Computed values

Within DFT-r2SCAN, a (100) surface slab of Cs$_{2}$F$_{5}$MoO (thickness ≈ 10 Å, indexed as {110} in the underlying cubic cell, Cl substituted for the outermost F) is found to have an ionization energy of 5.66 eV. An ultrathin sheet of SeSnTeZn in P6$_{3}$mc, #186 (1-layer slab) was studied in r²SCAN+rVV10 (remark: doubtful), where its ionization energy equals 6.32 eV. The (110) surface of LiBaGaP2 in C2/m (7.6 Å film) was studied in vdW-DF-C09, where its ionization energy equals 3.79 eV. Within r²SCAN+rVV10, an ultrathin sheet of CdCl$_{2}$O$_{2}$Pb$_{2}$ in C2/m, #12 (2-layer-thick film) is found to have an ionization energy of 6.04 eV. The (001) surface of CuCo2As2O8 in P-1 (6.2 Å film) was studied in HISS, where its ionization energy equals 9.11 eV. A (010) slab of FeSSe in P2$_{1}$/c, #14 (5.5 Å thick film) was studied in DFT-r2SCAN, where its ionization energy equals 5.22 eV. A (010) slab of BrF$_{3}$K$_{2}$Pd in Amm2, #38 (19.8 Å thick film) was studied in DFT-HSE06, where its ionization energy equals 5.74 eV. A (010) slab of ordered Hg$_{0.5}$Zn$_{0.5}$S in Pna2$_{1}$, #33 (4.0 Å thick film) was studied in r²SCAN+SOC, where its ionization energy equals 6.22 eV. Within DFT-HSE06, the (11-20) surface of SrRuNiO6 in P312 (10.0 Å film) is found to have an ionization energy of 7.04 eV. A (100) film of KNa2VO4 (about 14 Å thick (on the ordered crystal's own axes), with Se for the outermost O) was studied in DFT-HSE06, where its ionization energy equals 6.68 eV. An ultrathin sheet of Mo$_{4}$S$_{8}$Se$_{2}$Ti was studied in DFT-r2SCAN (remark: doubtful), where its ionization energy equals 5.89 eV. Within HSEsol+SOC, a (100) slab of CdPbSnTe$_{3}$ in Imm2, #44 (4.4 Å thick film) (remark: doubtful: the k-points may have missed a band edge, or a crossing of bands) is found to have an ionization energy of 4.86 eV. An ultrathin sheet of ordered W$_{0.5}$Mo$_{0.5}$O$_{3}$ in Pm, #6 (1-layer slab) was studied in DFT (LDA) (remark: doubtful), where its ionization energy equals 9.03 eV. A (100) surface slab of indium(III) phosphide (InP) (~14 Å thick, outermost P replaced by N) was studied in HISS, where its ionization energy equals 5.40 eV. An ultrathin sheet of GeSSnTe in Pm, #6 (1-layer slab) was studied in DFT-HSE06 (remark: doubtful), where its ionization energy equals 4.87 eV. A (010) slab of BiPSr$_{2}$Zn in P2$_{1}$/m, #11 (6.7 Å thick film) was studied in DFT-PBEsol, where its ionization energy equals 3.86 eV.